Simulation summary

Task: estimate the TASK result for YScInGaN4 (Pm).
Answer: electron effective mass 0.28 m0

Task: estimate the r2SCAN result for Zr2VIn (P4/mmm).
Answer: (ρλ)_ab 9.466 10⁻¹⁶ Ω m² and bulk resistivity × MFP, c direction 39.09 10⁻¹⁶ Ω m²

Q: What does r2SCAN give for the rubidium potassium telluride RbKTe$_{5}$ (#8) (remark: doubtful)?
A: The average high-frequency dielectric constant is 11.64 and the static refractive index n(0) averaged over directions is 3.412.

Q: What does PBEsol give for Ag$_{10}$InSn intermetallic (#12) (under biaxial strain of -3% in the (001) plane)?
A: The lowest optical-branch frequency at the BZ center (negative for an imaginary mode) is 60.07 cm⁻¹.

Task: estimate the BEEF-vdW result for the zirconium titanium telluride ZrTi$_{2}$Te$_{6}$ (#162).
Answer: lowest optical-branch frequency at the BZ center (negative for an imaginary mode) 69.01 cm⁻¹

Q: What does PBEsol give for Zn$_{4}$CdSSe$_{4}$ (#160)?
A: The average volume per atom is 23 Å3/atom.

Q: What does PBEsol give for Tl$_{2}$MgCaBr$_{3}$Cl$_{3}$ (#1)?
A: The mean separation ⟨d⟩ between bromine and its 2 closest neighbors is 2.772 Å.

Q: What does MACE-MPA-0 (machine-learned potential) give for the rubidium potassium gold antimonide RbKAuSb (#40)?
A: The average volume per atom is 37 Å3/atom.